* orthorhombic Ag3 K1 S2 Se2 Zr1 [Cmm2]: GLLB-SC average electron effective mass 0.31 m_0
* triclinic Br6 Ga1 K1 [P1], -3% strain along the [001] axis, no transverse cell relaxation: DFT-LDA (remark: doubtful: the k-points may have missed a band edge, or a crossing of bands) average electron effective mass 2.26 m_0
* triclinic nitrogen dioxide (NO2) [P-1], at p = 6 GPa: rVV10 (remark: doubtful) average electron effective mass 1.82 m_0
* rhombohedral Be1 Hg3 S1 Te3 [R3m]: r²SCAN average electron effective mass 0.07 m_0
* W2Mo2SeTe7 [P3m1], +1% uniaxial strain along [1-100]: GLLB-SC average electron effective mass 0.71 m_0
* rhombohedral Cd1 Mg1 O4 Zn2 [R3m], (11-20)-plane biaxial strain: +3%: r²SCAN average electron effective mass 0.20 m_0
* monoclinic Mg2 N4 Ti1 Zr1 [P2/m]: r²SCAN (remark: doubtful) average electron effective mass 0.43 m_0
* hexagonal Cs1 Te4 Tl1 Y2 [P-6m2], (0001)-plane biaxial strain: -1.2%: HSE average electron effective mass 0.51 m_0
* Hf2ZrGeO8 [Cmmm]: GGA-PBEsol average electron effective mass 0.68 m_0
* orthorhombic Cs2 S2 Zn1 [Ibam], same cell size and shape as Rb2ZnS2: r²SCAN average electron effective mass 0.56 m_0
* orthorhombic Au2 Bi1 K4 P1 [Amm2], uniaxial strain ε = -2% along [100]: LMBJ average electron effective mass 0.42 m_0
* GaInO3 [P2/m]: r²SCAN average electron effective mass 0.28 m_0